Computed values

[HSE06 ΔSCF] SiO2 on Si(111), O atom (bonded to 2 Si at 1.61 to 1.64 Å with an angle of 151°; 4.1 Å from the defect's centre; 0.9 Å into the amorphous SiO2 from the interface) at a Si dangling bond (backed by three Si, a centre of the Pb family) (charge +1; 1.2 Å into the Si from the interface) in a stack (remark: atoms' shifts narrowly missed their lab check; one small model of the interface): O 1s binding energy shift with respect to the same atom without the defect = 0.34 eV
[r2SCAN ΔSCF] low-density amorphous structure of InGaZnO₄ at 4.75 grams per cubic centimetre, O atom (neighbours Ga at 1.83 Å (which has 3 O), Zn at 1.99 Å (3 O), In at 2.13 Å (5 O); 2.75 Å from the defect) at an O vacancy holding one H (charge -1; as H on metal; the missing O was bonded to 1 In, 2 Ga and 1 Zn; nearest metals Ga at 1.9 Å, Ga at 2.2 Å, In at 2.3 Å, Ga at 2.9 Å and Zn at 3.0 Å) (remark: not checked against measurements; a learned potential made the glass; metals trap two of the electrons, and in HSE06 such forms are almost never as stable as charge +1; without the cell's charged background, about 0.2 eV higher per unit of positive charge): O 1s core-level shift (CLS) from the mean O binding energy in the pristine film = -0.59 eV
[r2SCAN ΔSCF] monoclinic hafnium oxide (P2₁/c), Be substituting for Hf (Be_Hf), charge -2, atom: O with 3 Hf at 2.07 to 2.13 Å, 2.3 Å from the defect (remark: such values missed their lab check): ΔEB(O 1s) relative to the same site in the perfect lattice = -1.16 eV, O 1s binding energy minus its site-averaged value in the defect-free lattice = -0.91 eV, O 1s BE shift due to initial-state effects, relative to the same lattice site in the pristine bulk = -1.11 eV, final-state contribution to the O 1s core-level shift relative to the same site in the perfect crystal = -0.05 eV
[PBEsol ΔSCF on r2SCAN geometries] low quartz (silica), vacancy–vacancy complex (V_O–V_O), charge 0, atom: O with 2 Si at 1.61 Å, 5.3 Å from the defect (remark: such values missed their lab check): change in oxygen 1s binding energy from its perfect-crystal value = -0.06 eV
[LAK ΔSCF on r2SCAN geometries] amorphous multicomponent oxide with In, Ga and Zn cations in a mole ratio of 4:1:1, O atom (neighbours Zn at 1.94 Å (which has 5 O), In at 2.10 Å (6 O), In at 2.19 Å (6 O), In at 2.27 Å (6 O)), defect-free, quenched sample 4 (remark: not checked against measurements; a learned potential made the glass): O 1s core-level shift (CLS) from the mean O binding energy in the pristine film = -0.40 eV
[HSE06 ΔSCF on r2SCAN geometries] amorphous multicomponent oxide with In, Ga and Zn cations in a mole ratio of 1:1:4, O atom (of those within 4 Å) whose 1s level changes most at an O vacancy holding one H (charge -1; with two electrons trapped on metals) (remark: not checked against measurements; a learned potential made the glass; without the cell's charged background, about 0.2 eV higher per unit of positive charge; most sites may ionize in a larger cell; some sites include a lasting rearrangement of the glass; most sites are probably less stable than at charge +1): mean O 1s core-level binding-energy shift over 12 sites (relative to the O mean in the defect-free film) = -0.52 eV, O 1s core-level shift (CLS) from the mean O 1s BE of the defect-free film, minimum across 12 sites = -1.47 eV, O 1s BE shift vs. the defect-free film's O mean (highest of 12 sites) = 0.38 eV
[r2SCAN ΔSCF] bixbyite indium oxide, vacancy–C complex (V_O–C_O), charge 0, atom: O with 4 In at 2.14 to 2.28 Å, 2.6 Å from the defect (remark: such values missed their lab check): change in oxygen 1s binding energy from its perfect-crystal value = 0.52 eV, initial-state O 1s binding-energy shift with respect to the pristine crystal = 0.66 eV, screening contribution to the O 1s binding-energy shift with respect to the pristine crystal = -0.14 eV
[HSE06 ΔSCF on r2SCAN geometries] m-zirconia, vacancy–F complex (V_O–F_O), charge -1, on the O site with 4 Zr at 2.15 to 2.27 Å and the O site with 3 Zr at 2.05 to 2.16 Å, atom: O with 3 Zr at 2.05 to 2.15 Å, 3.6 Å from the defect (remark: such values missed their lab check): ΔEB(O 1s) relative to the same site in the perfect lattice = -0.50 eV, O 1s binding energy minus its site-averaged value in the defect-free lattice = -0.75 eV